{"formula": "O5PdRuY", "sg": "P21/c", "xc": "DFT-HSE06", "magnetization M [Bohr magnetons per atom]": 0.00}
{"formula": "La3Ta2Zr5", "sg": "Pm", "xc": "DFT-r2SCAN", "remark": "the magnetic order is undecided", "magnetization M [Bohr magnetons per atom]": 0.00}
{"formula": "AsScSe2V", "sg": "P4/nmm", "xc": "r2SCAN+rVV10", "magnetization M [Bohr magnetons per atom]": 0.00}
{"formula": "GaLaO2", "sg": "Pnma", "xc": "DFT-r2SCAN", "magnetization M [Bohr magnetons per atom]": 0.00}